DFT results

We ran r²SCAN on orthorhombic La₂RhCuPb (space group Pmc2₁) and found that its mass per unit volume is 8.85 g/cm³, its decomposition energy ΔEd (compound minus competing phases) is 47 meV/atom, its cohesive energy of the solid is 4.62 eV atom⁻¹ and its total density of states (TDOS) at EF is 0.60 per eV per atom.
We ran r²SCAN on Y3Ni2PdIn3 (space group P-62m) and found that its mass per unit volume is 7.44 g/cm³, its decomposition energy ΔEd (compound minus competing phases) is 26 meV/atom, its cohesive energy of the solid is 4.31 eV atom⁻¹ and its total density of states (TDOS) at EF is 0.80 per eV per atom.
We ran r²SCAN on NaLuTe2 (space group R-3m) and found that its mass per unit volume is 6.14 g/cm³, its decomposition energy ΔEd (compound minus competing phases) is -102 meV/atom and its cohesive energy of the solid is 3.99 eV atom⁻¹.
When tetragonal Sr₂BiF (space group P4/mmm) is calculated with r²SCAN+rVV10, the mass per unit volume is 5.57 g/cm³, the decomposition energy ΔEd (compound minus competing phases) is 97 meV/atom and the cohesive energy of the solid is 4.06 eV atom⁻¹.
When cuprostibite (Cu₂Sb) is calculated with r²SCAN, the mass per unit volume is 8.53 g/cm³, the decomposition energy ΔEd (compound minus competing phases) is 31 meV/atom, the cohesive energy of the solid is 3.41 eV atom⁻¹ and the total density of states (TDOS) at EF is 0.27 per eV per atom. Measurements on Cu2Sb (P4/nmm) find a density of 8.339 g/cm³.
We ran r²SCAN on rhombohedral B₂CN₂ (space group R3m) and found that its mass per unit volume is 3.49 g/cm³, its decomposition energy ΔEd (compound minus competing phases) is 157 meV/atom and its cohesive energy of the solid is 6.86 eV atom⁻¹.
When monoclinic La₃Lu₃Se₇S₂ (space group P2₁/m) is calculated with r²SCAN, the mass per unit volume is 6.53 g/cm³, the decomposition energy ΔEd (compound minus competing phases) is 32 meV/atom and the cohesive energy of the solid is 5.49 eV atom⁻¹.
When trigonal PbSn₂S₆ (space group P3̄1m) is calculated with r²SCAN+rVV10, the mass per unit volume is 4.99 g/cm³, the decomposition energy ΔEd (compound minus competing phases) is 133 meV/atom and the cohesive energy of the solid is 3.54 eV atom⁻¹.